- PtCuAl(110) surface (F-43m), 6.1 Å film: vdW-DF3-opt1 theoretical VBM–CBM gap 0.00 eV
- Ru2CoCuAl2 (P4/mmm): DFT-HSE06 theoretical VBM–CBM gap 0.00 eV
- Sc2SnN(11-20) surface (P63/mmc), 4.9 Å film: DFT-r2SCAN theoretical VBM–CBM gap 0.00 eV
- Ba3BiO (R-3m): DFT-r2SCAN theoretical VBM–CBM gap 0.00 eV
- TaNbW6(010) surface (Imm2), 11.2 Å film: HSE12s theoretical VBM–CBM gap 0.00 eV
- InSb2Te4 (R-3m), sheet, 1 layer: HSE06+D3(BJ) theoretical VBM–CBM gap 0.00 eV
- LaHfRh2(110) surface (P4/mmm), 4.6 Å film: HSEsol theoretical VBM–CBM gap 0.00 eV
- Co2Ni3As2, (010) slab, about 11 Å thick (on the ordered crystal's own axes), with Ru for the outermost Co: DFT-HSE06 theoretical VBM–CBM gap 0.00 eV
- Mg5Ni (P4/mmm): HISS theoretical VBM–CBM gap 0.00 eV
- Ra2PdO3(001) surface (Immm), 20.2 Å film: HSE12s theoretical VBM–CBM gap 1.99 eV
- Hf2TaRu(110) surface (P4/mmm), 9.1 Å film: DFT-r2SCAN theoretical VBM–CBM gap 0.00 eV
- MoPd2Au2 (P-3m1), (10-10) surface, 7.2 Å film: DFT-r2SCAN theoretical VBM–CBM gap 0.00 eV